Calculated properties

1. cubic Ru-Al compound RuAl in #221, Ag in solid solution, Δμ_i ≤ 0 and vacancy E_f ≥ 0 as the only bounds on the rich limits, no limits from other compounds: optB86b-vdW on r²SCAN geometries (remark: the same calculation in r2SCAN missed its lab check; this route is in doubt) equilibrium activation energy for diffusion by the Ru vacancy mechanism, relative to its most stable site (Ru-rich limit) 3.82 eV, activation energy for Al-vacancy-mediated diffusion at equilibrium under Ru-rich conditions, referenced to the most stable site 6.85 eV, activation energy for Ru-vacancy-mediated diffusion at equilibrium under Al-rich conditions, referenced to the most stable site 2.56 eV, equilibrium activation energy for diffusion by the Al vacancy mechanism, relative to its most stable site (Al-rich limit) 10.62 eV
2. cubic Ru-Ti compound RuTi in #221, Cu in solid solution, Δμ_i ≤ 0 and vacancy E_f ≥ 0 as the only bounds on the rich limits, no limits from other compounds: RPBE on r²SCAN geometries (remark: the same calculation in r2SCAN missed its lab check; this route is in doubt) equilibrium activation energy for diffusion by the Ru vacancy mechanism, relative to its most stable site (Ru-rich limit) 7.53 eV, activation energy for Ru-vacancy-mediated diffusion at equilibrium under Ti-rich conditions, referenced to the most stable site 4.72 eV